| Compound | Space group | System | Functional | Remark | Result |
|---|---|---|---|---|---|
| first intermediate in the aqueous cleavage of the Si-O bond of Si(CH3)2(OH)-OSiH3 (a cluster model of a low-k organosilicate) by H2PO4⁻ | - | 3 further explicit waters, etchant at 1 mol/L, associative path; at this point: adduct | B3LYP-D4/C-PCM | - | Si–O(leaving group) distance 1.796 angstrom |
| m-ZrO₂ | - | calcium substitutional on zirconium, charge -1, spin 1/2, about C1 symmetry, nucleus: O with 3 Zr at 2.04 to 2.18 Å, 2.75 Å from the atom with the most spin | DFT-HSE06 | this charge is never the stable one | principal component of A(¹⁷O) with the smallest absolute value 0.08 MHz; ¹⁷O principal hyperfine coupling constant (middle by magnitude) -0.37 MHz; principal component of A(¹⁷O) with the largest absolute value -27.4 MHz; core-polarisation term of the isotropic ¹⁷O HFCC 7.63 MHz |
| unsupported 4-cation-layer (001) slab cleaved from ferroelectric o-Hf₀.₅Zr₀.₅O₂ (Pca21) | - | Ps along c, interleaved Hf and Zr atomic layers, double-sided H₂O adsorption, 2 per side per 26 Å² cell | LDA on r2SCAN+rVV10 geometries | the same calculation in r2SCAN+rVV10 missed its lab check; includes the effect of the field from its faces' net charge; it may have no barrier to the lower form; rough, as the bare film leaves this phase; only metastable | adsorption energy per H₂O relative to the bare film (negative if favorable) -1.758 eV |
| wurtzite AlN | - | lithium substitutional on aluminum adjacent to a calcium substitutional on aluminum, charge state -2, total spin 1/2, point group approx. Cs | DFT-HSE06 | - | combined contribution of all aluminum atoms to the net spin magnetisation 0.00 electrons; combined contribution of all calcium atoms to the net spin magnetisation 0.04 electrons; combined contribution of all lithium atoms to the net spin magnetisation 0.00 electrons; combined contribution of all nitrogen atoms to the net spin magnetisation 0.95 electrons |
| the reaction CoCl2* → CoCl* + Cl* on Al/Co-terminated CoAl(110) precovered with 17.6 Co per nm² | - | 0.91 nm² cell | harmonic transition-state theory on r2SCAN+rVV10//rev-vdW-DF2 | the same calculation in rev-vdW-DF2 missed its lab check on clean surfaces' barriers; the energy of spin polarization is rev-vdW-DF2's; it may split as it lands; the barrier may be too high, as the path starts above the reactants' lowest state; the slab's lower magnetic state isn't used; may be off by tenths of an eV, from the treatment of spin | log10(kf/s⁻¹) at 200 °C 10.3; log10(kf/s⁻¹) at 300 °C 10.7; log10(kf/s⁻¹) at 400 °C 11.0 |
| BN | F-43m | vanadium (V, which isn't a vacancy) on B's site, net spin 2 μB at charge 0 and 3 μB at charge -1 | r2SCAN + one-dimensional multiphonon theory with HSE06 coupling | such values missed their lab check badly, and real capture can be far faster | direct multiphonon electron capture cross-section at 300 K, charge state 0 8.6e-15 cm² |
| amorphous indium gallium zinc oxide with an atomic ratio of In:Ga:Zn = 2:1:3 | - | In atom (bonded to 4 O; to 5 O without the defect; 2.75 Å from the defect) at an O vacancy holding one H (charge +1; as H on metal; the missing O was bonded to 4 In; nearest metals In at 2.1 Å, In at 2.2 Å, In at 2.4 Å, In at 2.7 Å and Zn at 3.0 Å) | HSE06 on r2SCAN geometries | such values missed their lab check, which had only other elements; a learned potential made the glass | ¹¹⁵In quadrupole coupling C_Q (eQV_zz/h) -318 MHz |
| the gas-phase addition CrO2Cl2 + NH3 → Cr(NH2O)(OH)Cl2 | - | - | ωB97X-D3(BJ) | - | charge on the chromium centre in the product by Hirshfeld partitioning 0.60 e; charge on the nitrogen centre in the product by Hirshfeld partitioning -0.09 e |
| amorphous indium gallium zinc oxide with an atomic ratio of In:Ga:Zn = 2:3:1 | - | O atom (bonded to 2 In and 2 Ga at 1.93 to 2.26 Å), quenched sample no. 5, free of defects | LAK on r2SCAN geometries | such values missed their lab check; a learned potential made the glass | ¹⁷O quadrupole coupling constant (C_Q) 2.32 MHz |
| HfSiO₄-covered Si(001) | - | Hf atom (bonded to 4 O at 1.92 to 2.27 Å and 1 Si at 2.81 Å; 2.0 Å from the defect's centre; 1.6 Å into the amorphous HfSiO4 from the interface) at an O vacancy (charge 0; 2.8 Å into the amorphous HfSiO4 from the interface) in a stack | HSE06 ΔSCF | atoms' shifts narrowly missed their lab check; one small model of the interface; includes a wider rearrangement of the stack; atoms move off their sites; the frozen core made Hf's shifts 21% too large in test molecules | Hf 4f chemical shift relative to the same atom in the absence of the defect -0.64 eV |
| aluminum substituted on the hafnium site at the 180° domain wall on (010) in ferroelectric Pca2_1 Hf₀.₅Zr₀.₅O₂ | - | same tetragonal pattern either side, aligned polar layers, cations layer-ordered with planes alternating along c, biaxial strain of -1% across the polar axis, charge state -1, defect position (0, 0, 0) relative to the non-polar parent cell, one defect per 53 Å² of wall, wall stepping with oxygen held in its cation tetrahedron | PBEsol on r2SCAN+rVV10 geometries | not checked against measurements | activation energy for motion of an equal area of pristine domain wall 0.080 eV |
| SiH₃SiH₂ adsorbed on Cl-precovered (9.5 nm⁻²) Si-terminated NiSi₂(111) | - | surface cell area 1.15 nm² | r2SCAN+rVV10//rev-vdW-DF2 | the same calculation in rev-vdW-DF2 missed its lab check on clean surfaces; the surface itself rearranges; the layer rearranges into a higher form than its reference, and a lower one may exist | formation energy referenced to gas-phase SiH₄ and H₂ 0.59 eV; weakening of adsorption relative to the clean surface (positive if weaker) 1.39 eV |
| bare β-Ga2O3(010) | - | ordered monolayer of the thiol C10H5F17S (R-SH → RS* + H*, R = 1H,1H,2H,2H-perfluorodecyl, H* on a surface anion) | BEEF-vdW on rev-vdW-DF2 geometries | this kind of calculation missed its lab check | surface coverage giving the lowest energy per molecule, out of 1.46 and 2.91 1.46 molecules/nm² |
| amorphous Ga-Zn-O with Ga:Zn = 1:1 | - | Ga atom (bonded to 4 O; 3.63 Å from the defect) at an O vacancy (charge +2; the missing O was bonded to 1 Ga and 2 Zn; nearest metals Ga at 2.3 Å, Zn at 2.4 Å, Zn at 2.9 Å, Ga at 2.9 Å and Ga at 3.1 Å) | LAK on r2SCAN geometries | such values missed their lab check; a learned potential made the glass | gallium-71 quadrupolar coupling C_Q 14.1 MHz |
| amorphous In-Zn-O with In:Zn = 1:5 | - | O atom (bonded to 4 Zn; 3.49 Å from the defect) at two interstitial H from a split H2 (charge 0; as one H on metal and a hydroxyl; the metals nearest to either H are Zn at 1.6 Å, Zn at 2.4 Å, Zn at 2.5 Å, In at 2.6 Å and In at 2.7 Å) | DFT-r2SCAN | not checked against measurements; a learned potential made the glass; includes a lasting rearrangement of the glass; with the core hole its sign may differ | initial-state O 1s binding energy relative to the average for oxygen in the defect-free film 0.17 eV; initial-state chemical shift of the O 1s XPS binding energy from the same atom's defect-free value 0.36 eV |
| pristine W(110) | - | N atom (in C8H21N2Si; bonded to 2 C and Si) of reacted SiH2(NEt2)2 (split into C8H21N2Si (on W) and H (on W)), coverage 0.67 × 10¹⁴ cm⁻² | RPBE ΔSCF on r2SCAN+rVV10 geometries | not checked against measurements; other products may be lower | core-level N 1s binding-energy shift (relative to N bonded to 2 C and Si in gaseous SiH2(NEt2)2, after adding the adsorbate-free surface's work function) -0.42 eV |
| reaction Ti(N(CH3)2)3(Cp)* → Ti(N(CH3)2)3* + (Cp)* on Si/Ti-terminated C54-TiSi2(131) (axes a < b < c) | - | - | RPBE//rev-vdW-DF2 | an adsorbate's ring lies on the surface, and has nearly left its metal; the reactant is unbound in this method, so this means little | activation energy from the adsorbed reactant 0.13 eV |
| α-cristobalite SiO₂(101) terminated by 4.9 non-geminal single silanol groups per nm² | - | reaction O-Fe(iPr-amd)* + H2O + H2O → O-Fe(OH)* + HiPr-amd + H2O (co-reactant's ligand exchange; following O-H* + Fe(iPr-amd)2 → O-Fe(iPr-amd)* + HiPr-amd; the grafted Fe is bonded to one O and one OH of the surface; iPr-amd = N,N'-diisopropylacetamidinato), 1.63 nm² surface cell | ωB97M-V//r2SCAN+rVV10 | r2SCAN+rVV10 missed its lab check on barriers | energy barrier measured from the adsorbed state 0.42 eV; apparent barrier referenced to separated reactants -0.92 eV; Eb,rev referenced to the adsorbed products 0.46 eV; energetic span of the reaction path, desorption included (largest rise from any state to a later one) 2.19 eV |
| zinc-blende CdS | - | manganese interstitial, under the most favourable growth conditions for the dopant, Δμ_Mn = -0.77 eV relative to the elemental phase | r2SCAN with HSE06 band edges | a lower state may be missing; not checked against measurements | defect formation energy at the valence band maximum (q = +2) -1.99 eV; midgap formation energy 0.12 eV |
| amorphous In-Zn-O with In:Zn = 1:3 | - | O atom (bonded to 1 In and 3 Zn; 2.62 Å from the defect) at an O vacancy holding one H (charge +1; as H on metal; the missing O was bonded to 1 In and 3 Zn; nearest metals In at 1.8 Å, Zn at 2.1 Å, Zn at 2.2 Å, Zn at 2.2 Å and In at 3.3 Å) | HSE06 on r2SCAN geometries | such values missed their lab check; a learned potential made the glass | ¹⁷O quadrupole coupling constant (C_Q) -1.53 MHz |
| amorphous In-Ga-O with In:Ga = 1:2 | - | Ga atom (bonded to 5 O; 3.71 Å from the defect) at an O vacancy (charge +2; the missing O was bonded to 2 In and 2 Ga; nearest metals In at 2.0 Å, Ga at 2.3 Å, Ga at 2.4 Å, In at 2.5 Å and In at 3.5 Å) | DFT-r2SCAN | not checked against measurements; a learned potential made the glass; without the cell's charged background, about 0.2 eV higher per unit of positive charge; with the core hole its sign may differ | initial-state Ga 1s binding energy relative to the average for gallium in the defect-free film -0.34 eV; initial-state chemical shift of the Ga 1s XPS binding energy from the same atom's defect-free value 0.16 eV |
| Si0.5Ge0.5(100)-(2×1), with one H on each dimer atom, then modified (added HF: 2.4 per nm²) | - | recoil ejection of H from the surface, kick along the outward normal to the H atom, which has 1 H-Ge bond to the surface and lies 1.66 Å below the highest atom, 1.22 nm² cell at 0 K | r2SCAN molecular dynamics | not checked against measurements; from the kinematics of one elastic head-on hit from behind, so not a sputtering threshold | kinematic minimum of the He ion energy for producing the threshold recoil 5.07 eV; kinematic minimum of the Ne ion energy for producing the threshold recoil 18.0 eV; kinematic minimum of the Ar ion energy for producing the threshold recoil 34.0 eV; kinematic minimum of the Kr ion energy for producing the threshold recoil 69.4 eV; kinematic minimum of the Xe ion energy for producing the threshold recoil 108 eV; minimum electron kinetic energy needed to reach the recoil threshold 1.50 keV |
| bare cubic TaN(100), distorted | - | etch step XeF2(g) → 2 F (each on 1 Ta) + Xe (near the surface, with no covalent bond to it) (XeF2 breaking its Xe-F bond), 1.54 nm² cell | r2SCAN+rVV10 | not checked against measurements; no saddle was found; the ideal slab's distortion is peculiar to this cell | transition-state energy relative to the initial state of the path 0.00 eV |
| Si₂CN₄ | Aea2, no. 41 | yttrium substitutional on carbon | DD-RSH-CAM | - | dNN(Y–N) at q = +3 2.21 angstrom; displacement of Y from the lattice site in charge state +3 2.16 angstrom; dNN(Y–N) at q = +1 2.12 angstrom; displacement of Y from the lattice site in charge state +1 1.86 angstrom; dNN(Y–N) at q = 0 1.95 angstrom; displacement of Y from the lattice site in charge state 0 1.71 angstrom |
| isolated MgO(100) slab of 7 cation planes built from the B1 (Fm-3m) phase | - | 3x3 cell, bare film, Zn-doped at 1 Mg sites, cell area 79 Å², dopants at the surface cation sites | r2SCAN+rVV10 | not checked against measurements; the k-mesh can miss a band edge | E_vac − E_VBM at the surface closest to the dopants 5.12 eV; far-side ionization potential (IP) 5.05 eV; electron affinity Eea of the film face nearer the dopant atoms 1.34 eV; EEA at the face opposite the dopant side 1.27 eV; computed band-gap energy (counting any surface states) 3.78 eV |
| ordered In₀.₅Al₀.₅P | P4̄m2, no. 115 | molybdenum interstitial, Δμi = 0 for all elements, relative to the elemental phases | r2SCAN with HSE06 band edges | a lower state may be missing; not checked against measurements | midgap formation energy 3.51 eV; stable charge state q at midgap EF 1 e |
| bare alpha-Al₂O₃ (11̄02) | - | Cl atom (bonded to Al of the surface) of reacted SiMe3Cl (split into C3H9Si (on O) and Cl (on Al)), coverage 0.82 × 10¹⁴ cm⁻² | r2SCAN on r2SCAN+rVV10 geometries | other products may be lower | initial-state Bader charge of Cl (no core hole) -0.82 e; Cl Bader charge (core-hole state, incl. hole charge) 0.00 e; Bader electrons gained by the adsorbate upon core-hole creation (overestimates the charge transfer) 0.14 |
| otherwise H-covered Si(110) | - | band of the bend of SiH bonded to three Si (the higher in wavenumber of 2 such; 2 modes per cell) at the reacting site after the step Ge2H6(g) → GeH3* + GeH3* (at two bonded surface atoms (bare Si and bare Ge)), 1.3 nm² cell | rev-vdW-DF2 | not checked against measurements; the product may have lower forms | IIR per cell (E ⊥ surface) 0.1 km/mol |
| Ti | P6₃/mmc, no. 194 | Pt substituting for Ti at the unstable stacking fault for 1/3[1̄21̄0] slip on (101̄0) | RPBE on r2SCAN geometries | not checked against measurements | segregation energy at the site closest to the fault plane (negative = bound) -0.088 eV; segregation energy at the lowest-energy site near the fault (negative = bound) -0.346 eV |
| cubic Sc₂O₃ | - | hydrogen interstitial adjacent to a magnesium substitutional on scandium, charge 0, on the Sc site with 6 O at 2.08 to 2.16 Å, atom: O with 1 H at 1.02 Å, 1 Mg at 2.19 Å, 3 Sc at 2.21 to 2.36 Å and 1 O at 2.55 Å, 1.0 Å from the defect | DFT-r2SCAN | - | ground-state partial charge on oxygen from Bader analysis -1.46 e; defect-induced change in the Bader charge on oxygen -0.08 e |
| CoSi₂ | Fm3̄m, no. 225 | Be impurity, chemical-potential range limited by precipitation of the pure elements or by vacancies forming spontaneously, without other compounds as competing phases | optB86b-vdW on r2SCAN geometries | the same calculation in r2SCAN missed its lab check; this route is in doubt | equilibrium activation energy for diffusion by the Si vacancy mechanism, relative to its most stable site (Co-rich limit) 2.99 eV; Q (V_Si mechanism, equilibrium, Si-rich, from the most stable site) 4.53 eV |
| non-polar orthorhombic (Pbcn) HfO2 with Sc on 6.25% of the cation sites and W on 3.12% of the cation sites | - | stress-free, one quasi-random Hf29Sc2WO64 cell | r2SCAN+rVV10 | - | Sc effective coordination number 5.9; d_mean(Sc), bond length 2.104 angstrom; Hf effective coordination number 5.8; d_mean(Hf), bond length 2.078 angstrom; W effective coordination number 5.6; d_mean(W), bond length 1.913 angstrom |